Simulation summary

| crystal | symmetry | system | functional | volume [Å³/atom] |
|---|---|---|---|---|
| Cd1 Pb3 Se1 Te3 | #8 | under 6 GPa | PET-OMat-S (machine-learned potential) | 28.9 |